Computed values

the Σ7 (321) symmetric tilt boundary about [-111] in CsCl-type NiAl with ruthenium in place of aluminum (solute coverage 3.26 atoms/nm²) was studied in r²SCAN, where its closest Ru-Ni approach equals 2.40 angstrom, its closest Ru-Al approach equals 2.50 angstrom, its Bader charge qB of the Ru impurity equals -0.93 e and its normal expansion relative to the clean grain boundary equals -0.02 angstrom.